When the rupture of the Mo–N linkage of MoO2(OH)-NHMoO2OH, a molecular model of the oxidised molybdenum nitride surface, by the F⁻ anion in aqueous medium (microsolvated by 3 extra waters, 1 mol/L etchant, metal binds the entering ligand first) is calculated with ωB97M-V/C-PCM//B3LYP-D4 (remark: this method missed its lab check; the metal has fewer neighbors than in many solids, so may react far more easily than its film; the metal may hold too few waters; ωB97M-V's barriers on metals are below measured ones; forms with a further bridge, which can be much lower, were left out), the maximum Gibbs energy rise from the reactants or any minimum to a later transition state at 25 °C is 34.7 kJ/mol and the per-bond log10 TST rate (rate in s⁻¹) for 1 M etchant at T = 25 °C is 6.7.
When the reaction GeH2(GeH3)-GeH3 + H2O (Ge-Ge cleavage, aqueous, Ge cluster model) (neat H₂O, 2 added explicit H₂O, direct route other than the lowest-lying one located, no intermediate adduct) is calculated with PBE0-D3(BJ)/SMD//B3LYP-D4 (remark: this method missed its lab check; rough, as a constrained structure stands in for a saddle; ωB97M-V's barriers for Ge and SiGe are far above those from measured etch rates), the maximum Gibbs energy rise from the reactants or any minimum to a later transition state at 25 °C is 180.4 kJ/mol.
We ran ωB97M-V/C-PCM//B3LYP-D4 on hydrolytic cleavage of the cadmium–tellurium bond of the CdTe model compound Cd(OH)(H2O)2-TeH by H2O in an aqueous medium (pure-water hydrolysis, 3 explicit water molecules added) (remark: this method missed its lab check; the metal has fewer neighbors than in many solids, so may react far more easily than its film; the metal may hold too few waters; ωB97M-V's barriers on metals are below measured ones) and found that its maximum Gibbs energy rise from the reactants or any minimum to a later transition state at 25 °C is 68.8 kJ/mol and its log10(k_Eyring/s⁻¹) per bond at 25 °C in pure water is 0.7.
We ran PBE0-D3(BJ)/SMD//B3LYP-D4 on the aqueous-phase Si–O bond cleavage of Si(NH2)2(OH)–OSiH3 (silicon oxynitride cluster) by HF alongside HCl (3 more waters included explicitly, 1 mol dm⁻³ etchant with its components already associated, proceeds associatively, not by the lowest path found) (remark: this method missed its lab check) and found that its maximum Gibbs energy rise from the reactants or any minimum to a later transition state at 25 °C is 46.3 kJ/mol.
We ran LC-ωPBE-D3(BJ)/SMD//B3LYP-D4 on the wet chemical oxidation of the Si-Si bond of SiF3-SiH2F (Si cluster model) with aqueous H2O2 (microsolvated by 3 additional H2O, etchant at 1 M, multistep oxidative route, not the lowest identified) (remark: this method missed its lab check) and found that its maximum Gibbs energy rise from the reactants or any minimum to a later transition state at 25 °C is 61.8 kJ/mol.
We ran ωB97M-V/C-PCM//B3LYP-D4 on H2F3⁻-mediated Si–N bond scission in the SiCN model cluster Si(CH3)2(NH2)-NHSiH3 in water (3 added explicit waters, c(etchant) = 1 mol/L, associative path instead of the lowest path located) (remark: this method missed its lab check; ωB97M-V's Si-N barriers are far below those from measured etch rates) and found that its maximum Gibbs energy rise from the reactants or any minimum to a later transition state at 25 °C is 68.3 kJ/mol.
When the aqueous cleavage of the Si-O bond of Si(OH)3-OGe(OH)3 (a cluster model of SiGe's oxide) by HF with H3PO4 (3 further explicit waters, etchant at 1 mol/L, its parts already together, an alternative to the lowest path found, associative path) is calculated with ωB97M-V/SMD//B3LYP-D4 (remark: this method missed its lab check), the maximum Gibbs energy rise from the reactants or any minimum to a later transition state at 25 °C is 65.4 kJ/mol.
When the aqueous oxidation of the Si-Sb bond of SiF3-SbH2 (a cluster model of antimony-doped silicon) by peracetic acid (1 M etchant, +3 explicit H2O, multi-step oxidation) is calculated with PBE0-D3(BJ)/SMD//B3LYP-D4 (remark: this method missed its lab check), the maximum Gibbs energy rise from the reactants or any minimum to a later transition state at 25 °C is 42.1 kJ/mol and the per-bond log10 TST rate (rate in s⁻¹) for 1 M etchant at T = 25 °C is 5.4.
When the aqueous cleavage of the Si-O bond of Si(OH)2-O in the ring Si(OH)2O(SiH2O)3 (a cluster model of SiO2) by HF (3 further explicit waters, etchant at 1 mol/L, an alternative to the lowest path found, associative path) is calculated with ωB97M-V/C-PCM//B3LYP-D4 (remark: this method missed its lab check), the maximum Gibbs energy rise from the reactants or any minimum to a later transition state at 25 °C is 63.7 kJ/mol.
When the aqueous cleavage of the Ge-Si bond of GeH(SiH3)(OH)-SiH3 (a cluster model of SiGe) by OH⁻ with N(CH3)4⁺ (3 further explicit waters, etchant at 1 mol/L, its parts already together, direct path with no adduct) is calculated with ωB97M-V/SMD//B3LYP-D4 (remark: this method missed its lab check; ωB97M-V's barriers for Ge and SiGe are far above those from measured etch rates), the maximum Gibbs energy rise from the reactants or any minimum to a later transition state at 25 °C is 80.6 kJ/mol and the decadic logarithm of the Eyring–Polanyi rate per bond in s⁻¹ at 25 °C with the pre-formed etchant complex at 1 mol dm⁻³ is -1.3.
We ran LC-ωPBE-D3(BJ)/SMD//B3LYP-D4 on cleavage of the Si-H bond of Si(OSiH3)(SiH3)2-H by H2O with H3PO4 assistance in water (model of the native oxide of Si) (3 additional explicit water molecules, 1 M etchant, associative mechanism) (remark: this method missed its lab check) and found that its maximum Gibbs energy rise from the reactants or any minimum to a later transition state at 25 °C is 97.8 kJ/mol and its per-bond log10 TST rate (rate in s⁻¹) for 1 M etchant at T = 25 °C is -4.3.
When the aqueous cleavage of the Si-Si bond of SiF-Si at a corner of a ten-atom cage cut from silicon and capped with H, as on a (111) face (a cluster model of silicon) by NH2O⁻ (3 further explicit waters, etchant at 1 mol/L, an alternative to the lowest path found, associative path) is calculated with ωB97M-V/C-PCM//B3LYP-D4 (remark: this method missed its lab check; rough, as a constrained structure stands in for a saddle), the maximum Gibbs energy rise from the reactants or any minimum to a later transition state at 25 °C is 53.7 kJ/mol.
We ran ωB97M-V/SMD//B3LYP-D4 on the aqueous oxidation of the Ge-Si bond of Ge(OH)2-Si on an edge of a ten-atom cage cut from silicon and capped with H, as on a (100) face, with Si elsewhere (a cluster model of SiGe) by HO2⁻ (1 M etchant, +3 explicit H2O, multi-step oxidation) (remark: this method missed its lab check; ωB97M-V's barriers for Ge and SiGe are far above those from measured etch rates) and found that its maximum Gibbs energy rise from the reactants or any minimum to a later transition state at 25 °C is 32.3 kJ/mol and its per-bond log10 TST rate (rate in s⁻¹) for 1 M etchant at T = 25 °C is 7.1.
When H3O⁺-driven hydrolytic Si–C bond breaking in aqueous solution for Si(OH)3–CH2F, a cluster model of an unexposed or plasma-treated low-k film (3 added explicit waters, c(etchant) = 1 mol/L, associative path instead of the lowest path located) is calculated with DLPNO-CCSD(T)/CBS//B3LYP-D4 plus ωB97M-V/SMD solvation (remark: this method missed its lab check; probably too high, as the hydronium must stay beside the bond), the maximum Gibbs energy rise from the reactants or any minimum to a later transition state at 25 °C is 204.4 kJ/mol.
When the Si-Si cleavage step of SiGe etching by aqueous HF (modeled with the Si(OH)3-Si(SiH3)(GeH3)2 cluster) (3 additional explicit water molecules, 1 M etchant, associative mechanism) is calculated with r²SCAN-D4/SMD//B3LYP-D4 (remark: this method missed its lab check), the maximum Gibbs energy rise from the reactants or any minimum to a later transition state at 25 °C is 50.1 kJ/mol and the per-bond log10 TST rate (rate in s⁻¹) for 1 M etchant at T = 25 °C is 4.0.
We ran ωB97M-V/SMD//B3LYP-D4 on the aqueous cleavage of the Si-O bond of SiF3-OHf(OH)3 (a cluster model of a silicate of Hf) by H3PO4 (3 further explicit waters, etchant at 1 mol/L, associative path) (remark: this method missed its lab check; the metal has fewer neighbors than in many solids, so may react far more easily than its film; the metal may hold too few waters; forms with a further bridge, which can be much lower, were left out) and found that its maximum Gibbs energy rise from the reactants or any minimum to a later transition state at 25 °C is 54.3 kJ/mol and its per-bond log10 TST rate (rate in s⁻¹) for 1 M etchant at T = 25 °C is 3.3.
When aqueous-phase Si-N cleavage by HF + HCl in Si(OH)F2-NHSiH3 (SiN cluster model) (3 more waters included explicitly, 1 mol dm⁻³ etchant with its components already associated, proceeds associatively, not by the lowest path found) is calculated with r²SCAN-D4/SMD//B3LYP-D4 (remark: this method missed its lab check; rough, as a constrained structure stands in for a saddle; ωB97M-V's Si-N barriers are far below those from measured etch rates), the maximum Gibbs energy rise from the reactants or any minimum to a later transition state at 25 °C is 58.2 kJ/mol.
When Si–Si bond cleavage in Si(SiH3)2F-SiH3 (a cluster model of silicon) via acid hydrolysis with aqueous H3O⁺ (3 additional explicit water molecules, 1 M etchant, associative mechanism) is calculated with ωB97M-V/SMD//B3LYP-D4 (remark: this method missed its lab check; probably too high, as the hydronium must stay beside the bond), the maximum Gibbs energy rise from the reactants or any minimum to a later transition state at 25 °C is 166.4 kJ/mol, the per-bond log10 TST rate (rate in s⁻¹) for 1 M etchant at T = 25 °C is -16.4 and the base-10 logarithm of the second-order rate constant per bond in L/(mol·s) from the Eyring equation at 25 °C and infinite dilution is -16.4.
When HF2⁻-mediated Si–O bond scission in the SiO2 model cluster Si(OSiH3)F2-OSiH3 in water (2 added explicit waters, c(etchant) = 1 mol/L, associative path instead of the lowest path located) is calculated with PBE0-D3(BJ)/SMD//B3LYP-D4 (remark: this method missed its lab check), the maximum Gibbs energy rise from the reactants or any minimum to a later transition state at 25 °C is 40.3 kJ/mol.
When B-O bond cleavage of BF2-OSi(OH)3 (borosilicate glass cluster) by two HF in aqueous solution (3 more waters included explicitly, 1 mol dm⁻³ etchant with its components already associated, proceeds associatively, not by the lowest path found) is calculated with r²SCAN-D4/SMD//B3LYP-D4 (remark: this method missed its lab check; rough, as a constrained structure stands in for a saddle), the maximum Gibbs energy rise from the reactants or any minimum to a later transition state at 25 °C is 85.5 kJ/mol.
We ran PBE0-D3(BJ)/SMD//B3LYP-D4 on Si–N bond cleavage by aqueous HF2⁻ in the silicon nitride cluster model SiF3-N(SiH3)2 (4 added explicit waters, c(etchant) = 1 mol/L, associative path instead of the lowest path located) (remark: this method missed its lab check; ωB97M-V's Si-N barriers are far below those from measured etch rates) and found that its maximum Gibbs energy rise from the reactants or any minimum to a later transition state at 25 °C is 36.9 kJ/mol.
When OH⁻-mediated In–O bond scission in the In2O3 model cluster InCl2(H2O)-OIn(OH)2(H2O) in water (3 additional explicit water molecules, 1 M etchant, hydrolysis) is calculated with LC-ωPBE-D3(BJ)/SMD//B3LYP-D4 (remark: this method missed its lab check; the metal has fewer neighbors than in many solids, so may react far more easily than its film; the metal may hold too few waters; ωB97M-V's barriers on metals are below measured ones; forms with a further bridge, which can be much lower, were left out), the maximum Gibbs energy rise from the reactants or any minimum to a later transition state at 25 °C is 24.9 kJ/mol and the per-bond log10 TST rate (rate in s⁻¹) for 1 M etchant at T = 25 °C is 8.4.
We ran ωB97M-V/C-PCM//B3LYP-D4 on the cleavage of the Ge–Ge bond in the Ge cluster model Ge(OH)F2-GeH3 by aqueous OH⁻ (3 additional explicit water molecules, 1 M etchant, associative mechanism) (remark: this method missed its lab check; ωB97M-V's barriers for Ge and SiGe are far above those from measured etch rates) and found that its maximum Gibbs energy rise from the reactants or any minimum to a later transition state at 25 °C is 123.3 kJ/mol and its per-bond log10 TST rate (rate in s⁻¹) for 1 M etchant at T = 25 °C is -8.8.
When the aqueous oxidation of the Si-P bond of SiH2(OH)-PH2 (a cluster model of phosphorus-doped silicon) by H2O2 with HCl (3 further explicit waters, etchant at 1 mol/L, its parts already together, a second alternative to the lowest path found, multistep oxidation) is calculated with PBE0-D3(BJ)/SMD//B3LYP-D4 (remark: this method missed its lab check), the maximum Gibbs energy rise from the reactants or any minimum to a later transition state at 25 °C is 79.7 kJ/mol.